First-principles data

With r2SCAN+U, we obtain for SrLaNiTaO6 [F-43m] a distance to the convex hull of 49 meV per atom, a density of 7.44 g/cm³ and a SOC-corrected formation energy of -3.057 eV atom⁻¹. With r2SCAN, we obtain for BaZr2N3 [Immm] an ε″ (interband, 0.5 eV) of 3.2, an ε″ (interband, 0.75 eV) of 3.1, an ε″ (interband, 1 eV) of 5.8, an ε″ (interband, 1.25 eV) of 7.0, an ε″ (interband, 1.5 eV) of 7.8 and an ε″ (interband, 2 eV) of 4.0. Calculations on PrGa2Al2 [I4/mmm] with r2SCAN yield an ε″ (interband, 3 eV) of 18 and an ε″ (interband, 5 eV) of 7.7. Calculations on C2H7N4SBr [P-1] with r2SCAN+rVV10 shifted to the HSE06 gap yield an energy at which direct absorption first reaches 1 per micrometre of 4.43 eV, a computed offset of the absorption onset above the band gap of 0.20 eV, an energy at which direct absorption first reaches 10 per micrometre of 4.47 eV, a direct absorption coefficient at 589 nm of 0.00 per μm and an ideal solar cell efficiency η (thickness L = 0.5 μm, direct absorption) of 0.0 %. With r2SCAN, we obtain for MgPdCu [Cm] a mean net atomic charge of Mg from Bader analysis of 1.58 e, a mean net atomic charge of Pd from Bader analysis of -1.21 e and a mean net atomic charge of Cu from Bader analysis of -0.37 e. Calculations on Ni6Sb [R-3m] with r2SCAN yield an orbital-resolved DOS at EF for Ni 3d (eV⁻¹ per Ni atom) of 0.87, an orbital-resolved DOS at EF for Sb 5s (eV⁻¹ per Sb atom) of 0.058 and an orbital-resolved DOS at EF for Sb 5p (eV⁻¹ per Sb atom) of 0.17. Calculations on Pr2Mn3Sb4S12 [P-1] with r2SCAN yield an electron effective mass for density of states calculations of 0.94 m_0, a conduction-band effective DOS at 300 K of 2.3e+19 cm^-3, an energy offset of the next same-spin conduction band of 0.01 eV, a mh* of 3.0 m_0, a m*_DOS,h of 3.6 m_0 and an effective density of states for holes at T = 300 K of 1.7e+20 cm^-3. With r2SCAN, we obtain for CeNiBiH2 [P6_3/mmc] an electron occupation of the 5d subshell per cerium atom of 2.1, a normalized first moment of the occupied Ce 5d projected density of states about EF of -3.44 eV, an electron occupation of the 4f subshell per cerium atom of 1.3, a normalized first moment of the occupied Ce 4f projected density of states about EF of -0.55 eV, an electron occupation of the 3d subshell per nickel atom of 8.9 and a normalized first moment of the occupied Ni 3d projected density of states about EF of -2.47 eV. With HSE06, we obtain for La2AgCuO2S2 [P-4m2] a computed smallest direct band-gap energy Eg,dir of 2.60 eV and a computed Eg^SOC of 2.60 eV. Calculations on Hf4CN3 [Pm-3m] with r2SCAN yield a B0 of 275 GPa. Calculations on Mg6PtBi2 [P-62m] with r2SCAN yield an orbital-resolved DOS at EF for Pt 5d (eV⁻¹ per Pt atom) of 0.087, an orbital-resolved DOS at EF for Bi 6s (eV⁻¹ per Bi atom) of 0.011 and an orbital-resolved DOS at EF for Bi 6p (eV⁻¹ per Bi atom) of 0.85. Calculations on Mg3Rh2PtIn3 [P-62m] with r2SCAN yield a worst-axis ρ0λ of 17.7 ×10⁻¹⁶ Ω m². Calculations on Mg2MnB6 [Pbam] with r2SCAN yield a Drude plasma frequency of 2.89 eV, a Fermi-surface rms average of vF of 5.49 ×10⁵ m/s, a ρ0 × λ of 32.9 ×10⁻¹⁶ Ω m², an ωp,min of 0.58 eV, a highest plasma frequency ωp in any direction of 4.88 eV and a best-axis ρλ of 11.7 ×10⁻¹⁶ Ω m². With r2SCAN+rVV10, we obtain for AcPuN2I [P2_1/m] a hole mass parallel to the c-axis of 3.4 m_0 and a hole effective mass along the b axis of 34 m_0. Calculations on K2NaCo(CN)6 [P2_1/c] with r2SCAN yield an electron effective mass at 11° from the normal to the bc plane of 24 m_0, an electron mass parallel to the b-axis of 38 m_0 and a me* at 11° from c of 44 m_0. Calculations on CoV3(PO4)6 [P1] with r2SCAN+U yield a B0 of 62 GPa. With r2SCAN+rVV10, we obtain for C16H10O10Zn2 [P-1] a B/G ratio of 2.09, a compressional wave velocity of 4.42 km s⁻¹, a sound velocity vT (shear mode) of 2.39 km s⁻¹, a Debye sound velocity vD of 2.67 km s⁻¹, a θD of 374 K and a minimum lattice thermal conductivity of 1.1 W/mK. Calculations on KH4C2PO6 [P21] with r2SCAN yield an electron occupation of the 3p subshell per potassium atom of 6.0, a centroid of the occupied K 3p PDOS (E_VBM = 0) of -10.77 eV, an electron occupation of the 1s subshell per hydrogen atom of 0.5, a centroid of the occupied H 1s PDOS (E_VBM = 0) of -5.58 eV, an electron occupation of the 2p subshell per carbon atom of 2.2 and a centroid of the occupied C 2p PDOS (E_VBM = 0) of -5.10 eV. With r2SCAN, we obtain for Ta3Ir4Zn [P4/mmm] a small-sphere absorption in water over the 400–700 nm range of 9.8 μm²/μm³ and a small-sphere absorption in water over the 700–1350 nm range of 7.5 μm²/μm³. Calculations on Sc5PTe5 [C2/m] with r2SCAN+rVV10 yield an unscreened Drude plasma energy of 2.96 eV, a smallest eigenvalue of the unscreened plasma frequency tensor of 2.54 eV, an energy of the lowest-lying plasmon of 16.78 eV, a solar absorptivity of the opaque material of 65 %, a daylight transmittance of a 10 nm film of 42 % and a hyperbolic bandwidth of 0.04 eV. Calculations on Co2NiPtN [P4/mmm] with r2SCAN yield a net magnetization of 0.91 μB per atom. Calculations on Ba2NdNbO6 [Fm-3m] with r2SCAN (remark: 4f levels left out) yield a linear pressure coefficient of Eg of 19.4 meV/GPa, a computed derivative of the band gap with respect to ln V of -2.74 eV, a computed V(∂Eg^dir/∂V) of -2.55 eV and a hydrostatic bulk modulus of 141 GPa. Calculations on Sr2Rh4ZnGe3 [P-4m2] with r2SCAN yield an atomic volume of 18.6 Å3/atom. Calculations on Sr2CrO3Cl [P4/nmm] with r2SCAN+U yield a distance to the convex hull of 0.0 meV per atom and a density of 4.72 g/cm³.